First-principles data

Compound; Space group; System; Functional; Remark; Result
P6/mmm ScB2(0001) on P6322 SrTa4O11(10-12); -; -; r2SCAN+rVV10; -; interfacial dipole 0.79 eV
tetragonal ZnPt2La2; P4/mbm; -; r²SCAN; -; "asymmetry parameter of the electric field gradient at La 0.39; electric field gradient (EFG) Vzz at platinum nuclei 22.2 ×10²¹ V/m²; asymmetry parameter of the electric field gradient at Pt 0.50"
cubic In4Au4Ba3; I-43m; Mössbauer hyperfine parameters of 197Au; r²SCAN; -; "ΔEQ(Au) -0.95 mm/s; electric field gradient (EFG) Vzz at gold nuclei -8.98 ×10²¹ V/m²; asymmetry parameter of the electric field gradient at Au 0.00"
monoclinic CoP2O7; P2_1; -; r2SCAN+U; -; "maximum integrated spin magnetization within an atomic sphere 0.94 μB; total energy of the lowest non-AM ordering minus that of the lowest AM ordering -0.6 meV per magnetic atom"
monoclinic PuCa3N4; C2/m; -; r2SCAN shifted to the HSE06 gap; -; "theoretical absorption edge offset above Eg 0.90 eV; photon energy hν at the 10 per micron onset of direct absorption 1.94 eV; α at 589 nm (direct transitions only) 3.4 per μm; ideal solar cell efficiency for a 0.5 μm thick absorber with direct absorption only 10.9 %"
HfRuIr2; P4/mmm; 193Ir Mössbauer spectrum; r²SCAN; -; "ΔEQ(Ir) 1.12 mm/s; electric field gradient (EFG) Vzz at iridium nuclei 6.55 ×10²¹ V/m²; asymmetry parameter of the electric field gradient at Ir 0.84"
MnSe2O5; Pbcn; -; r2SCAN + SOC; -; "magnetocrystalline anisotropy constant 0.0053 MJ/m³; magneto-crystalline anisotropy energy E_MCA 0.0038 meV per magnetic atom"
Ba2AgAuBi2; P-6m2; 197Au Mössbauer spectrum; r2SCAN+rVV10; -; "ΔEQ(Au) 3.45 mm/s; electric field gradient (EFG) Vzz at gold nuclei 32.5 ×10²¹ V/m²; asymmetry parameter of the electric field gradient at Au 0.00"
amorphous (Bi2O3)0.41(Ta2O5)0.299(PbO)0.291; -; -; r²SCAN; a learned potential made the glass; total dielectric constant (electronic + ionic) 27.534
monoclinic Ni5Fe; C2/m; -; r2SCAN + SOC; -; "magnetocrystalline anisotropy constant 0.20 MJ/m³; magneto-crystalline anisotropy energy E_MCA 0.013 meV per magnetic atom; magnetic anisotropy field HK 0.43 T; hardness parameter κ 0.43; theoretical maximum energy product 253 kJ/m³"
Y4Cu3In; Pmm2; -; r²SCAN; -; magnetic moment 0.0 μ_B/atom
orthorhombic AlBa3O4; Pnma; -; r²SCAN; -; "nearest-neighbour Al–O distance 1.76 Å; nearest-neighbour Ba–O distance 2.62 Å"
hexagonal Zn3PrP3; P6_3/mmc; hole-type charge carriers; HSE; -; "S (600 K, doping 1e+18 cm⁻³) 228 μV/K; S (600 K, doping 1e+19 cm⁻³) 328 μV/K; S (600 K, doping 1e+20 cm⁻³) 153 μV/K; S (600 K, doping 1e+21 cm⁻³) 62 μV/K"
akimotoite (magnesium metasilicate); R-3; V_{Mg} defect, at the allowed chemical potentials that minimize its formation energy; r2SCAN with HSE06 band edges; -; formation energy at the VBM for charge state +4 1.94 eV
Na2AuBi; Cmcm; -; r2SCAN+rVV10; -; "electric field gradient (EFG) Vzz at gold nuclei -33.8 ×10²¹ V/m²; asymmetry parameter of the electric field gradient at Au 0.72"
Mo0.5W0.5Te2 on BiTeI; -; -; HSE06 with a spin-orbit shift; unreliable, as it has next to no gap; "theoretical band gap of the bottom layer 0.974 eV; theoretical band gap of the top layer 1.286 eV"
rhombohedral Sn2Fe3Ti2; R3m; -; r2SCAN + SOC; -; "magnetocrystalline anisotropy constant 1.10 MJ/m³; magneto-crystalline anisotropy energy E_MCA 0.26 meV per magnetic atom"
hexagonal IrMnGe; P-62m; -; r2SCAN + SOC; -; orbital magnetic moment of manganese with spins along c 0.045 μB
monoclinic AuNiSr3; C2/m; -; r²SCAN; -; "magnitude of CQ(Au) 76.1 MHz; highest NQR transition frequency for Au 38.5 MHz"
tetragonal Pt12Mn3Hf; P4/mmm; -; r²SCAN; -; "electric field gradient (EFG) Vzz at hafnium nuclei -1.98 ×10²¹ V/m²; magnitude of CQ(Hf) 161 MHz; highest NQR transition frequency for Hf 34.6 MHz"
monoclinic C12H20N6O8S2Zn; C2/m; -; r2SCAN+rVV10 shifted to the HSE06 gap; -; theoretical absorption edge offset above Eg 0.06 eV
hexagonal AuLuGe; P6_3mc; -; r²SCAN; -; "electric field gradient (EFG) Vzz at gold nuclei 9.86 ×10²¹ V/m²; asymmetry parameter of the electric field gradient at Au 0.00"
tetragonal MgCu2SiTe4; I-42m; -; GW (G0W0 from r2SCAN); -; "theoretical direct band gap 1.77 eV; theoretical E_gap with SO coupling 1.56 eV; theoretical minimum vertical band gap in the presence of SOC 1.61 eV"
rhombohedral SrBa2As; R3m; -; r2SCAN+rVV10; -; "average Bader charge of Ba 1.16 e; average Bader charge of Sr -0.47 e; average Bader charge of As -1.85 e"